Simulation summary

crystal; case; method; remark; result
clean (100)-oriented TiN surface; "reaction HBpin → C6H12BO2* + H* (by C-H scission, on the surface's metal atoms; HBpin = pinacolborane), 1.16 nm² periodic slab model"; rev-vdW-DF2//r²SCAN+rVV10; not checked against measurements; reaction energy to the adsorbed products relative to the separated reactants (annealed surface) 0.17 eV
α-quartz silicon(IV) oxide; Ge_Si–O_i pair, charge +2, spin 1, about C1 symmetry, nucleus: O with 1 Si at 1.64 Å and 1 Ge at 1.72 Å, 2.61 Å from the atom with the most spin; r²SCAN on HSE06 geometries; in a test radical the isotropic part was over 25% off the all-electron value; "¹⁷O isotropic hyperfine coupling constant -4.07 MHz; anisotropic ¹⁷O hyperfine coupling constant b (A∥ = a + 2b) -2.40 MHz"
Mn at the Σ9 (114)[1-10] symmetric tilt grain boundary in fcc Cu; solute coverage 0.92 atoms/nm²; DFT-PBEsol; "the same calculation in r2SCAN missed its lab check; a lower structure may exist"; E_seg at the most stable site (reference: most stable site in bulk Cu, negative = bound) -0.19 eV
gas-phase dissociative electron attachment e⁻ + GaMeBr2 → GaMeBr + Br⁻; -; CCSD(T)//ωB97X-D3(BJ); not checked against measurements; reaction threshold energy from thermochemistry at 0 K 0.53 eV